Simulation summary

Calculations on the aqueous conversion of [Cr(OH)(H2O)4]⁺ (square pyramidal, quintet) to [Cr(OH)(H2O)3]⁺ (square planar, quintet) (balanced with H2O(l)) with r²SCAN-D4/SMD//B3LYP-D4 with no outer waters (remark: not checked against measurements) yield a standard free energy change ΔG° at 25 °C of 4.8 kJ mol⁻¹.
Calculations on electron-impact dissociative attachment of AlH2(OH) gas forming AlH(OH) and H⁻ with PBE0-D3(BJ)//ωB97X-D3(BJ) (remark: not checked against measurements) yield a 0 K thermochemical threshold energy of 2.78 eV.
With r²SCAN+rVV10, we obtain for Pca2₁ HfO2 with 6.25% Gd on cation sites, compensated by vacancies on 1.56% of O sites ((111)-oriented film, ε = -1% (biaxial), one Hf30Gd2O63 special quasirandom structure, monodomain, x1 along the long cell axis, x3 along P referenced to fluorite) (remark: not checked against measurements) a piezoelectric modulus d33,f of a laterally clamped film along the surface normal of -2.63 pm/V.
With HISS, we obtain for Os on Hf's site in monoclinic HfO2 in P21/c (net spin 1 μB at charge -1 and 0 μB at charge -2) (remark: the host also self-traps holes; such values missed their lab check) an emission FWHM at 0 K for hole capture in charge state -2 of 0.51 eV.
Calculations on Pca2₁ HfO2 with 12.5% Dy on cation sites, compensated by vacancies on 3.12% of O sites (zero stress, single Hf28Dy4O62 SQS, homogeneous polarization switching via the tetragonal phase) with GGA-PBEsol (remark: not checked against measurements) yield a polarisation switching barrier of 38.0 meV per formula unit, a reaction energy of polarization switching, E_final − E_initial, without dopant rearrangement of 34.1 meV per formula unit and a half the switched polarization along c of 37.9 μC/cm².
With r²SCAN+rVV10, we obtain for the reaction Al(CH3)2* → AlCH3* + CH3* (decomposition of an adsorbed fragment; the group's CH3 moves to a surface Ga atom that is three or more bonds from its site, and its Al atom bonds to a surface N atom that is two bonds from its site) at two bonded surface atoms (Ga-H and N-Al(CH3)2) on otherwise bare GaN(10-10) (in-plane supercell area 1.32 nm²) (remark: this method missed its lab check on barriers; no saddle was found) an energy barrier measured from the start of the path of 0.00 eV.
With r²SCAN-D4/SMD//B3LYP-D4, we obtain for the splitting of the Ge-Ge bond by aqueous F⁻ in the GeH(GeH3)2-GeH3 cluster representing germanium (with 3 extra water molecules treated explicitly, 1 mol L⁻¹ etchant, direct pathway involving no adduct) (remark: this method missed its lab check) a ΔG of the reactant complex vs. separated reactants (25 °C) of 34.2 kJ mol⁻¹, a Gibbs free energy change from the isolated reactants to the first transition state, where the germanium–fluorine bond forms and the germanium–germanium bond breaks, at 25 °C of 145.7 kJ mol⁻¹, a relative Gibbs energy ΔG of the intermediate (bond cleaved, incoming group bound to the central atom, 25 °C, separated reactants as zero) of 138.2 kJ mol⁻¹, a ΔG(separated reactants → TS2) for Ge–O bond formation with transfer of H at 25 °C of 149.6 kJ mol⁻¹ and a ΔG(separated reactants → product complex) at 25 °C of 78.2 kJ mol⁻¹.
Calculations on HfCl4 adsorbed on pristine Ru(10-10) (in-plane cell area 0.92 nm²) with transition-state theory on rev-vdW-DF2//r²SCAN+rVV10 (remark: this method missed its lab check on desorption; its electronic state is in doubt; r2SCAN+rVV10's magnetism here may be an artefact) yield an Ea(molecular desorption, 250 °C) in the Arrhenius rate law of 3.83 eV, a log10 k_des (k_des in s⁻¹) for desorption of the intact molecule at 150 °C of -28.1, a log10 k_des (k_des in s⁻¹) for desorption of the intact molecule at 250 °C of -19.3, a log10 k_des (k_des in s⁻¹) for desorption of the intact molecule at 350 °C of -13.4 and a log10 k_des (k_des in s⁻¹) for desorption of the intact molecule at 450 °C of -9.2.
Calculations on an O atom (bonded to 1 In and 2 Ga; 2.43 Å from the defect) at interstitial H (charge -1; as a hydroxyl; nearest metals Ga at 2.3 Å, Ga at 2.5 Å, In at 2.7 Å, Ga at 2.9 Å and In at 3.1 Å) in amorphous In-Ga oxide (In:Ga = 1:2) with r²SCAN (remark: not checked against measurements; a learned potential made the glass; metals trap two of the electrons, and in HSE06 such forms are almost never as stable as charge +1; without the cell's charged background, about 0.2 eV higher per unit of positive charge; with the core hole its sign may differ) yield an O 1s binding energy shift without final-state effects, relative to the O average in the defect-free film of -0.82 eV and a change in the atom's initial-state O 1s binding energy on introducing the defect of -0.04 eV.
With transition-state theory on HSE06-D3(BJ)//r²SCAN+rVV10, we obtain for the reaction O-H* + HfCl4 → O-HfCl3* + HCl at a full inhibitor layer of butylphosphonic acid (bound by BuPO3H2 + OH* → PC4H10O3* + H2O; 4.5 per nm²), less one molecule per cell, on hydroxylated (-111) surface of monoclinic ZrO2, with 4.5 bridging OH groups per nm² (1.33 nm² supercell, gas pressure 10 Pa) (remark: not checked against measurements; from a constrained structure, not a true saddle; the reference layer relaxed to a lower form; the true top may be higher; with estimated vibrations) a log10(k/s⁻¹) from the adsorbed state at 250 °C of 5.8.
Calculations on an In atom (neighbours O at 2.08, 2.10, 2.15, 2.16 and 2.18 Å; nearest metal In at 3.04 Å; 2.23 Å from the defect) at an O vacancy (charge +1; the missing O was bonded to 2 In, 1 Ga and 1 Zn; nearest metals Zn at 2.1 Å, In at 2.2 Å, In at 2.3 Å, Ga at 2.5 Å and In at 3.3 Å) in amorphous 1:2:1 indium-gallium-zinc oxide with LAK on r²SCAN geometries (remark: a learned potential made the glass; this form is never the stable one in HSE06) yield a s-channel spin population in the atom's projector augmented-wave sphere of 0.008 electrons, an atomic p spin population (PAW sphere) of 0.005 electrons and an on-site d spin population (PAW sphere) of 0.004 electrons.
Calculations on 1,3-diisopropylimidazol-2-ylidene adsorbed on amorphous Si3N4, surface groups: 4.3 NH2/nm² + 4.3 NH/nm² (in-plane cell area 2.33 nm²) with transition-state theory on r²SCAN+rVV10 (remark: not checked against measurements; one patch of a glass that a learned potential made; the slab has a lower form) yield an Ea(molecular desorption, 250 °C) in the Arrhenius rate law of 0.97 eV, a log10 A (s⁻¹), molecular desorption, 250 °C of 17.6, a log10 k_des (k_des in s⁻¹) for desorption of the intact molecule at 150 °C of 6.0, a log10 k_des (k_des in s⁻¹) for desorption of the intact molecule at 250 °C of 8.2, a log10 k_des (k_des in s⁻¹) for desorption of the intact molecule at 350 °C of 9.7 and a log10 k_des (k_des in s⁻¹) for desorption of the intact molecule at 450 °C of 10.7.